DFT results

Q: What does r2SCAN ΔSCF on r2SCAN+rVV10 geometries give for a surface Ir atom (bonded to 9 Ir, and to 2 C of the adsorbate; 0.2 Å above the adsorbate-free surface's top heavy atom; one of 2 alike) beside intact adsorbed pyrrole on bare Ir(111) (coverage 0.98 per nm²) (remark: its lab check passed, but had no case like this)?
A: The Ir 4f7/2 core-electron binding energy (CEBE) from EF on a scale anchored to one measured line is 60.73 eV, the Ir 4f7/2 core-level shift with respect to the substrate line is -0.08 eV, the initial-state contribution to the Ir 4f7/2 core-level shift relative to the substrate peak is -0.32 eV and the Ir 4f7/2 XPS shift due to final-state effects, measured from the substrate's own peak is 0.24 eV.